Simulation summary

a rearranged form of bare C54-TiSi2(001), after adsorbing 0.6 Br per nm² (1.57 nm² cell) was studied in RPBE//r²SCAN+rVV10 (remark: a rebuilt layer, which a real surface needn't reach), where its work function Φ equals 4.39 eV and its shift in work function (ΔΦ) caused by the surface modification equals 0.09 eV.
Within HSE06, Agᵢ in rutile magnesium fluoride (remark: a lower state may be missing; the guest may have taken a host atom's site; this method missed its lab check) is found to have a max. stable charge state q of 2 e and a lowest stable net charge of -1 e.
Within r2SCAN, an O atom (bonded to 3 In and 1 Ga; 3.96 Å from the defect) at interstitial H (charge -1; as H on metal; nearest metals Ga at 1.6 Å, In at 2.3 Å, In at 3.0 Å, Ga at 3.4 Å and In at 3.5 Å) in amorphous InGaO_x (In/Ga = 3/1) (remark: not checked against measurements; a learned potential made the glass; usually not the lowest form at this charge; includes a lasting rearrangement of the glass; without the cell's charged background, about 0.2 eV higher per unit of positive charge; with the core hole its sign may differ) is found to have a ΔE_B(O 1s, initial state) with respect to the pristine-film O average of 0.21 eV and an O 1s binding energy shift in the initial-state approximation, relative to the same atom without the defect of -0.20 eV.
An O atom (bonded to 1 Ga and 3 Zn; 3.58 Å from the defect) at interstitial H (charge -1; as H on metal; nearest metals Zn at 1.6 Å, Zn at 1.8 Å, Zn at 3.0 Å, Zn at 3.0 Å and Zn at 3.2 Å) in amorphous GaZnO_x (Ga/Zn = 1/5) was studied in r2SCAN (remark: such values missed their lab check; a learned potential made the glass; usually not the lowest form at this charge), where its oxygen-17 quadrupolar coupling C_Q equals 2.82 MHz and its quadrupolar asymmetry parameter η_Q equals 0.48.